DFT results

DFT-r2SCAN gives ordered Sn0.125Si0.875 (Amm2) (ε_[001] = +0.75%, uniaxial) an a-axis lattice constant of 3.935 Å, a cell parameter along the b axis of 7.880 Å, a cell parameter along the c axis of 11.25 Å, a volumetric mass density of 3.001 g cm⁻³, a mean nearest-neighbour (NN) spacing of 2.384 Å and a min. Si–1NN distance of 2.336 Å.
Experimentally, unstrained AlN (hexagonal, P63mc) has a density of 3.28 g/cm³. DFT-r2SCAN gives AlN (F-43m) (ε_[001] = +4.5%, uniaxial) a volumetric mass density of 3.219 g cm⁻³, a mean nearest-neighbour (NN) spacing of 1.902 Å, a min. Al–1NN distance of 1.902 Å, a maximum first-shell bond length around aluminum of 1.902 Å and an average lateral strain of -1.420 %.
DFT-HSE06 gives Pb4CdSTe4 (R-3m) (+0.8% biaxial strain parallel to (0001)) a strain along the (0001) plane normal of -0.841 %.
SCAN+rVV10 gives Cd5S2Te3 (I-4m2) a conduction-band effective mass of 0.09 m_0.
DFT-HSE06 gives CuHg2AlS4 (I-4) a ΔH_f of -0.61 eV/atom.
PET-OMAD-S (machine-learned potential) gives CsCl-type IrGa (Pm-3m) an isotropic aggregate V_P of 4.473 km/s, a transverse acoustic velocity v_T in polycrystalline form of 2.137 km/s and a Debye temperature from elastic wave velocities of 298.6 K.
r2SCAN+D3(BJ) predicts that Eu4AgAs (Cmmm) has a bulk modulus of 27 GPa.
MACE-MPA-0 (machine-learned potential) predicts that Zr4O (Pm-3m) (remark: without LO-TO splitting) has a top zone-centre optical mode of 351 cm^-1.
DFT-HSE06 predicts that Na2CaCd2Te4 (C2/m) (remark: doubtful: it includes the strain energy of another functional's geometry) has a ΔH_f of -0.97 eV/atom.
SevenNet-0 (machine-learned potential) gives PdNiAuSn (I-4m2) a bulk modulus of 135 GPa.
PET-MAD-S 1.6 (machine-learned potential) gives Ta2MoGa (P4/mmm) a bulk modulus of 166 GPa.
DFT-PBEsol gives Ti2RuZn (P4/mmm) (ε_[001] = -1%, uniaxial) a min. optical phonon freq. at Γ (imag. as negative) of 158.4 cm^-1.
PET-OMAD-S (machine-learned potential) predicts that Sc3NiPt2 (P-3m1) has a bulk modulus of 128 GPa.
DFT-r2SCAN gives RbAlBr3Cl3 (P1) a ΔH_f of -1.43 eV/atom.
HSE12 gives TiPdGeSi (Pmn21) an average DOS within approximately ±0.2 eV of the Fermi level of 0.312 states/eV per atom.
mBEEF predicts that Ba2SrO3 (P-3m1) has a calculated band gap of 3.09 eV.
DFT-r2SCAN predicts that In2Al5N4As3 (R3m) has an average DOS within approximately ±0.4 eV of the Fermi level of 0.191 states/eV per atom.
DFT-r2SCAN predicts that CsRb3H4Se4 (P1) (-3% uniaxial strain along [100], other dimensions held) has a static dielectric constant κ of 5.7.
rigid-ion Morse (force field) predicts that BaNi2Ge2O7 (I4/mmm) (remark: not the ground state) has a min. optical phonon freq. at Γ (imag. as negative) of 133.8 cm^-1.
AM05 gives KLiTlSb (R3m) (remark: without LO-TO splitting) a top zone-centre optical mode of 362 cm^-1.
DFT-PBEsol gives Sr6ZrO8 (Fm-3m) (at 6 GPa) (remark: without LO-TO splitting) a top zone-centre optical mode of 581 cm^-1.
DFT-r2SCAN predicts that NbPt2 (Immm) (+3% uniaxial strain along [010]) (remark: without LO-TO splitting) has a top zone-centre optical mode of 185 cm^-1.
DFT-PBEsol gives CdHgZn6Te8 (P3m1) a hole effective mass m_h* harmonically averaged over directions of 0.185 m_0, a shear modulus (VRH average) of 20.30 GPa, an E_Hill of 53.26 GPa, an elastic stiffness coefficient c11 of 74.98 GPa and an elastic stiffness coefficient c12 of 34.86 GPa.
DFT-PBEsol gives SrZn2Ga3 (P6/mmm) a room-temperature resistivity of 13.4 micro-ohm cm.
DFT-PBEsol predicts that HfTa2V3C6 (P4mm) has an elastic stiffness coefficient c33 of 659.5 GPa, an elastic stiffness coefficient c44 of 175.3 GPa, a Poisson's ratio (Voigt–Reuss–Hill average) of 0.219, an isotropic aggregate V_P of 7.489 km/s, a transverse acoustic velocity v_T in polycrystalline form of 4.494 km/s and a Debye temperature from elastic wave velocities of 683.0 K.
WC gives SrCuInSe3 (P21/m) (remark: doubtful: it includes the strain energy of another functional's geometry) a ΔH_f of -0.97 eV/atom.
PET-OMAD-S (machine-learned potential) predicts that TaW2Mo (Pm) has a shear modulus (VRH average) of 93.80 GPa, an E_Hill of 250.9 GPa, a Poisson's ratio (Voigt–Reuss–Hill average) of 0.338, an isotropic aggregate V_P of 4.785 km/s, a transverse acoustic velocity v_T in polycrystalline form of 2.370 km/s and a Debye temperature from elastic wave velocities of 314.1 K.
DFT-PBEsol gives Al4BiAsSb2 (R3m) a shear modulus (VRH average) of 28.07 GPa, an E_Hill of 71.70 GPa, an elastic stiffness coefficient c11 of 94.92 GPa, an elastic stiffness coefficient c12 of 35.72 GPa, an elastic stiffness coefficient c13 of 29.13 GPa and an elastic stiffness coefficient c33 of 104.9 GPa.
DFT-PBEsol gives Ca2GdO3 (P-3m1) (remark: not the ground state) an elastic stiffness coefficient c13 of 78.85 GPa, an elastic stiffness coefficient c33 of 229.4 GPa, an elastic stiffness coefficient c44 of 92.40 GPa, a highest spin magnetic moment among all atomic sites of 6.745 μB, a Poisson's ratio (Voigt–Reuss–Hill average) of 0.228 and an isotropic aggregate V_P of 6.431 km/s.
DFT-PBEsol predicts that AuAgBr6 (P312) (remark: without LO-TO splitting) has a top zone-centre optical mode of 195 cm^-1.
DFT-HSE06 predicts that TiCo3Zn2 (P4/mmm) has a ΔH_f of 0.07 eV/atom.
DFT-PBEsol gives Cu2InAlO4 (C2/m) (remark: without LO-TO splitting) a top zone-centre optical mode of 706 cm^-1.